Compound, Symmetry, System, Method, Result
Pd3Si4, C2/m, -1% biaxial strain in the (001) plane, r2SCAN meta-GGA, lattice constant a 11.83 Å; lattice constant b 3.634 Å; lattice constant c 5.114 Å; density 6.548 g/cm³; mean distance to the nearest neighbour 2.427 Å; shortest distance from Si to its first shell of neighbours 2.326 Å
AlVO4, Cmcm, -, HSE06 hybrid DFT, lattice constant a 5.487 Å; lattice constant b 8.090 Å; lattice constant c 5.838 Å; density 3.638 g/cm³; mean distance to the nearest neighbour 1.728 Å